Computed values

bare GaP (110) surface, reaction Zn (adatom) + Ga (top layer) → Zn (top layer) + Ga (adatom) (incorporation of an adatom), 1.25 nm² cell by r2SCAN+rVV10 (remark: not checked against measurements) => incorporation reaction energy, < 0 if favourable -0.27 eV
bare AlAs(110), reaction Mg (adatom) + Al (top layer) → Mg (top layer) + Al (adatom) (incorporation of an adatom), 1.36 nm² cell by rev-vdW-DF2//r2SCAN+rVV10 (remark: not checked against measurements) => incorporation energy ΔE (exothermic negative) -0.20 eV